Simulation summary

Crystal & Space group & Theory & Second-order elastic constant C44 [GPa] & ν_VRH & Longitudinal wave velocity of the polycrystalline aggregate [km s⁻¹] & S-wave velocity of the polycrystalline material [km s⁻¹] & Debye temperature from elastic wave velocities [K] \\
\hline
tetragonal ditantalum silicide & I4/mcm, no. 140 & PET-OMAD-S (machine-learned potential) & 109.5 & 0.295 & 4.790 & 2.582 & 341.8 \\